First-principles data

Ga$_{2}$AgPSe$_{2}$ [I$\bar{4}$m2] by PBEsol → theoretical smallest direct gap 0.217 eV
AuK$_{2}$Br$_{2}$Cl$_{2}$ [Cmmm], -0.5% biaxial strain in the (001) plane by HSE06 → density of states within about 0.2 eV of the Fermi level 0.420 states/eV per atom, energy relative to the unstrained cell 0.094 meV/atom, mean in-plane stress, positive in tension -0.154 GPa
SnInAgTe$_{2}$Se$_{2}$ [P1] by r2SCAN → formation energy -0.4 eV/atom
Zn$_{4}$CdO$_{5}$ [R3m], +3% biaxial strain in the (0001) plane by PBEsol+D3(BJ) → volume 13 Å³/atom